formula	space group	system	method	remark	result
amorphous 3:2:1 indium-gallium-zinc oxide	-	O atom (bonded to 3 In and 1 Zn; 2.89 Å from the defect) at interstitial H (charge +1; as a hydroxyl; nearest metals Ga at 2.4 Å, In at 2.6 Å, Zn at 2.6 Å, Ga at 2.8 Å and In at 3.1 Å)	r2SCAN	not checked against measurements; a learned potential made the glass; without the cell's charged background, about 0.2 eV higher per unit of positive charge; with the core hole its sign may differ	O 1s binding energy shift without final-state effects, relative to the O average in the defect-free film 0.37 eV; O 1s BE shift (initial state only, same atom, defective minus pristine) 0.17 eV
Si	-	carbon-carbon pair (C_i–C_i), charge -1, spin 1/2, about Cs symmetry, nucleus: C with 3 Si at 1.79 to 1.86 Å, part of the defect and with the most spin	r²SCAN on HSE06 geometries	-	integrated spin magnetization in the atom's Voronoi volume 0.575 electrons
bixbyite In2O3	-	silicon at the indium position, charge +1, S6 symmetry, local vibrational mode: the 3rd highest of 3 found about its light atoms, mostly of atoms other than the defect's Si, 2-fold degenerate, in a phonon gap	r2SCAN	further local modes may be missing; may lie within the host's longitudinal optical band	highest single-atom kinetic energy fraction of the mode among 6 O neighbors at 1.86 Å from the defect Si atom 0.09; fractional contribution to the mode's kinetic energy from the 2nd largest contributor of 6 oxygen atoms 1.86 Å from the defect's silicon 0.08; mode kinetic energy fraction on O at 1.86 Å from the defect Si atom (3rd highest value among 6 such neighbors) 0.07; fraction of the mode's kinetic energy on one O atom 1.86 Å from the defect Si (4th largest among 6 such O atoms) 0.07; fraction of the mode's kinetic energy on one O atom 1.86 Å from the defect Si (5th largest among 6 such O atoms) 0.07; fraction of the mode's kinetic energy on one O atom 1.86 Å from the defect Si (6th largest among 6 such O atoms) 0.07
rutile TiO2	-	(110) film at +1% biaxial strain, space group Imma, the ideal rutile cell's axes a ≤ b, single domain at 0 K and fixed strain	r²SCAN+rVV10 with PBEsol's Born charges and ε∞	this method missed its lab check; its symmetry isn't settled; undoped rutile TiO2 comes out much too soft	smallest principal static dielectric constant εs,min 177; intermediate principal value of the static permittivity tensor 213; ε_static (largest eigenvalue) 640
W	Im-3m	Cu on W's site	RPBE on r²SCAN geometries	not checked against measurements	solution energy of Cu relative to bulk Cu 1.40 eV
Si3N4(0001) (β phase, NH2: 6.0 nm⁻², NH: 6.0 nm⁻²)	-	Mg atom (bonded to 7 C, and to N of the surface) of intact adsorbed MgCp2, surface concentration Γ = 0.67 nm⁻²	PBEsol ΔSCF on r²SCAN+rVV10 geometries	its lab check passed, but had no case like this; partly dissociated, with a bond stretched by over 18%; its calibration, in a metal, may not carry over	binding energy Eb of the magnesium 2p3/2 level with respect to the vacuum level of the surface without adsorbates (calibrated to one measured line) 54.51 eV
electron-induced dipolar dissociation of gaseous (SiH3)2O into H⁻ and SiH2(OSiH3)⁺	-	-	ωB97M-V//ωB97X-D3(BJ)	not checked against measurements	minimum energy thermochemically required for the reaction at 0 K 10.15 eV
amorphous Al2O3 with 7.2 OH per nm²	-	trichloro(propyl)silane adsorbed, 1.11 nm² cell	transition-state theory on HSE06-D3(BJ)//r²SCAN+rVV10	not checked against measurements; includes a surface proton's move; one patch of a glass that a learned potential made; the slab has a lower form	Arrhenius E_des for intact molecular desorption at 250 °C 0.92 eV; base-10 logarithm of the rate constant for desorption of the intact molecule in s⁻¹ at 150 °C 7.6; base-10 logarithm of the rate constant for desorption of the intact molecule in s⁻¹ at 250 °C 9.7; base-10 logarithm of the rate constant for desorption of the intact molecule in s⁻¹ at 350 °C 11.1; base-10 logarithm of the rate constant for desorption of the intact molecule in s⁻¹ at 450 °C 12.1
monoclinic HfO2	P21/c	Sc on Hf's site next to interstitial H, net spin 1 μB at charge -1 and 0 μB at charge -2	r2SCAN	one charge is never the lowest (negative U); the pair isn't bound at some charges; the host also self-traps holes; such energies were too low in their lab check	vertical emission energy for radiative capture of a hole by the defect in charge state -2 0.71 eV
amorphous 1:1:4 indium-gallium-zinc oxide	-	O atom (bonded to 2 Ga and 1 Zn; 2.77 Å from the defect) at interstitial H (charge -1; as a hydroxyl; nearest metals Ga at 2.4 Å, Zn at 2.5 Å, Zn at 2.6 Å, Ga at 2.8 Å and Ga at 3.0 Å)	r2SCAN	not checked against measurements; a learned potential made the glass; it may ionize in a larger cell; metals trap two of the electrons, and in HSE06 such forms are almost never as stable as charge +1; without the cell's charged background, about 0.2 eV higher per unit of positive charge; with the core hole its sign may differ	O 1s binding energy shift without final-state effects, relative to the O average in the defect-free film 0.43 eV; O 1s BE shift (initial state only, same atom, defective minus pristine) -0.09 eV
the gas-phase silylation HfCl4 + SiH2Cl2 → Hf(SiHCl2)Cl3 + HCl	-	-	CCSD(T)//ωB97X-D3(BJ)	not checked against measurements; its basis overbinds saddles with such heavy atoms, so the barrier is probably too low	ΔH‡(298 K) relative to separated reactants on the singlet surface 197.1 kJ mol⁻¹
interstitial Mo in amorphous TaB2	-	starting positions at the largest voids, after relaxation, mean over sites	RPBE on r²SCAN geometries	the same calculation in r2SCAN missed its lab check; a learned potential made the glass; other atoms move most in some hops; single hops understate the barrier to diffusion	lowest single-hop migration barrier 2.57 eV; E_sol(TS) of the lowest-barrier hop, ref. bulk Mo 2.92 eV
GaN	-	tantalum in an interstitial position, lowest formation energy configuration for each q	HSE06	the same atoms are lower as another defect; not checked against measurements	lowest principal value of the defect elastic dipole, q = +3, Fermi energy at the valence-band maximum (expansion positive) 20.6 eV; elastic dipole tensor, middle principal component, q = +3, EF at VBM, positive if the defect expands the lattice 32.4 eV; maximum eigenvalue of the elastic dipole tensor Pij for q = +3 and EF = E_VBM (positive = expansive) 32.4 eV
the aqueous cleavage of the Si-O bond of Si(OSiH3)F2-OSiH3 (a cluster model of SiO2) by HF	-	4 further explicit waters, etchant at 1 mol/L, associative path	PBE0-D3(BJ)/SMD//B3LYP-D4	this method missed its lab check; in ωB97M-V/SMD it lies below a neighboring minimum, so is no barrier from that side	ΔG(separated reactants → H-transfer TS3) at 25 °C 46.3 kJ mol⁻¹
aqueous half-reaction [Cu(C6H5N3)(H2O)5]²⁺ + e⁻ ⇌ [Cu(C6H5N3)(H2O)2]⁺ + 3 H2O	-	ligand, in any protonation state: benzotriazole	r²SCAN-D4/SMD//B3LYP-D4 with 12 explicit outer waters	the method's mean absolute error on like measurements is 0.30 V	standard electrode potential relative to the standard hydrogen electrode (SHE) 0.33 V
amorphous ternary oxide containing indium and zinc in a mole ratio of 1 to 1	-	11 non-hydroxyl O atoms (those within 4 Å of the defect) at interstitial H (charge +1; as a hydroxyl; nearest metals Zn at 2.5 Å, In at 2.6 Å, In at 2.6 Å, Zn at 2.6 Å and Zn at 2.9 Å)	r2SCAN	not checked against measurements; a learned potential made the glass; includes a lasting rearrangement of the glass; without the cell's charged background, about 0.2 eV higher per unit of positive charge	initial-state ⟨EB(defect) − EB(no defect)⟩ for the O 1s level of the same atoms -0.01 eV
gas-phase reaction ZrF4 → ZrF3 + F	-	-	a collision-limit estimate on PBE0-D3(BJ) with Lindemann falloff	not checked against measurements	upper-limit log10 k (k in s⁻¹) at 300 °C with 100 Pa of N2 as bath gas -40.7
isolated neutral Ne–Ag atom pair	-	most stable electronic state found, E = 0 for the dissociated atoms	scalar-relativistic Hartree-Fock	not checked against measurements	interatomic potential energy U(r) at r = 0.5 Å 933.5 eV; interatomic potential energy U(r) at r = 0.6 Å 521.7 eV; interatomic potential energy U(r) at r = 0.7 Å 310.7 eV; interatomic potential energy U(r) at r = 0.8 Å 192.8 eV; interatomic potential energy U(r) at r = 0.9 Å 123.2 eV; interatomic potential energy U(r) at r = 1 Å 80.29 eV
gas-phase dissociative electron attachment e⁻ + ZrMeF3 → ZrF3⁻ + CH3	-	-	PBE0-D3(BJ)//ωB97X-D3(BJ)	not checked against measurements	minimum energy thermochemically required for the reaction at 0 K 2.19 eV
amorphous ternary oxide containing indium and zinc in a mole ratio of 1 to 3	-	Zn atom (bonded to 5 O; 3.84 Å from the defect) at an O vacancy (charge 0; the missing O was bonded to 1 In and 3 Zn; nearest metals Zn at 1.8 Å, Zn at 1.8 Å, Zn at 1.8 Å, In at 2.2 Å and Zn at 3.1 Å)	LAK on r²SCAN geometries	such values missed their lab check; a learned potential made the glass; includes a lasting rearrangement of the glass	C_Q (e²qQ/h) of ⁶⁷Zn 20.2 MHz
surface reaction cyclo[CH(SiCl2)CHCHCHCH](ads) → Cp(ads) + SiCl2(ads) on Si-terminated PtSi(011) in the b < a < c setting	-	-	harmonic transition-state theory on r²SCAN+rVV10//rev-vdW-DF2	the same calculation in rev-vdW-DF2 missed its lab check on barriers	log10(k1/s⁻¹), forward step, T = 200 °C -2.8; log10(k1/s⁻¹), forward step, T = 300 °C 0.1; log10(k1/s⁻¹), forward step, T = 400 °C 2.1; log10 of the backward rate constant in site⁻¹ s⁻¹ at 300 °C and unit coverages 5.3
substrate-free ZrO2 film 12 cation layers thick, cut parallel to the (101) plane of the non-polar Pbcn crystal	-	indices defined for lattice constants 5.0, 5.6, 5.2 Å, nothing adsorbed	r²SCAN+rVV10	not checked against measurements; the Pbcn crystal isn't quite a minimum; the film left that phase as it relaxed, and what it became depends on the search	out-of-plane distance between metal-ion layers 1 and 2, numbered from each free surface and averaged over the two 0.964 angstrom; out-of-plane distance between metal-ion layers 2 and 3, numbered from each free surface and averaged over the two 2.587 angstrom; out-of-plane distance between metal-ion layers 3 and 4, numbered from each free surface and averaged over the two 1.105 angstrom; out-of-plane distance between metal-ion layers 4 and 5, numbered from each free surface and averaged over the two 2.490 angstrom; out-of-plane distance between metal-ion layers 5 and 6, numbered from each free surface and averaged over the two 1.147 angstrom; out-of-plane distance between metal-ion layers 6 and 7, numbered from each free surface and averaged over the two 2.473 angstrom
gas-phase reaction SiH3Cl → SiH2 + HCl	-	-	transition-state theory on ωB97M-V	not checked against measurements; the saddle lies below the separated products	log10 of the HPL rate constant k∞ in s⁻¹ at 200 °C -19.5; log10 of the HPL rate constant k∞ in s⁻¹ at 300 °C -13.6; log10 of the HPL rate constant k∞ in s⁻¹ at 400 °C -9.4
clean (100) surface of TiN	-	O atom (bonded to H and C; donating an H bond to N) of intact adsorbed acetic acid, surface concentration Γ = 0.86 nm⁻²	r²SCAN on r²SCAN+rVV10 geometries	-	Q_Bader of O (ground state) -1.26 e